Calculated properties

Q: What does DFT-PBE give for AuW (#221)?
A: The density of states within about 0.4 eV of the Fermi level is 1.200 states/eV per atom.

Q: What does DFT-PBEsol give for the point defect v_Pd (q = 0) (site 1 of 2) in PdPt3Si2 (#38) (36 atoms per supercell, pure elements as reference)?
A: The defect formation energy is 1.18 eV.

Q: What does DFT-PBE give for a (11-20)-oriented surface of layered hexagonal aluminium nitride (film thickness 16.5 Å)?
A: The ionization energy is 4.62 eV.
Experiment gives AlN (P63mc) an ionisation energy of 9.5 eV (air-exposed epitaxial film, unchanged after sputter and anneal, synchrotron ARUPS).

Task: estimate the PET-OMAD-S+D3(BJ) (machine-learned potential) result for InGa2Se2S (Cm).
Answer: volume 23.5 Å³/atom

Q: What does DFT-PBEsol give for a (100)-oriented surface of ordered Ge0.5Si0.5O2 (#65) (film thickness 6.1 Å)?
A: The ionization energy is 8.20 eV.

Task: estimate the DFT-PBE result for the (111) surface of C (Fd-3m) (4.1 Å film, hydrogen-capped).
Answer: surface energy relative to the bulk and H2 molecules -1.046 J/m²

Task: estimate the DFT-PBE result for Al3Ni2 (R-3m).
Answer: lattice constant a 2.774 Å and lattice constant c 30.95 Å

Task: estimate the DFT-PBE result for the (100) surface of ScAlN2 (C2/m) (13.1 Å film).
Answer: mean distance to the nearest neighbour 2.090 Å, distance between the film's outermost nuclei 11.01 Å and shortest distance between two atoms 2.015 Å